Simulation summary

Fe₃Al₂B₂ (space group P2/m), (101̄) surface, Al-terminated, with Fe beneath by r2SCAN -> E_vac − E_F 4.37 eV
GeAsS (space group Pnna), Br on S's site, in the growth that favours it most by r2SCAN+rVV10 with HSE06 band edges (remark: further charges may be stable) -> ΔE_f(q = +1) with the Fermi energy at the VBM -0.15 eV, ΔE_f(q = 0) with the Fermi energy at the VBM 1.54 eV, ΔE_f(q = -1) with the Fermi energy at the VBM 3.17 eV
Gd₄Hf₃O₁₂ (space group P1̄), (012̄) surface, terminated by 2 O, with O beneath by r2SCAN -> surface energy σ 0.95 J m-2
delafossite YCuO₂ (space group R3̄m), (011̄5) surface, terminated by a half-occupied layer of Cu, with YO₂ beneath by r2SCAN -> energy separation of unfilled surface states below the conduction-band bottom 0.95 eV, half the trace of the surface stress tensor (tensile positive) 1.0 N/m